Simulation summary

## K$_2$AgInF$_6$ in Fm$\bar{3}$m, no. 225
PET-OMat-S+D3(BJ) (machine-learned potential) results
mean atomic volume: 17.8 Å³ per atom

## Co$_2$Pd in P$\bar{3}$m1, no. 164, +1.5% uniaxial strain along [0001], other dimensions held
GGA-PBE results
density of electronic states g(E) within roughly 0.2 eV on either side of the Fermi level: 0.908 states/eV per atom
mean Fermi speed: 3.611 10⁵ m/s
spin polarization P close to the Fermi level: -61.79 %
maximum spin magnetic moment on a single atom: 1.810 μB
E(ε) − E(0): 2.781 meV/atom
σ (uniaxial, tension positive): 4.881 GPa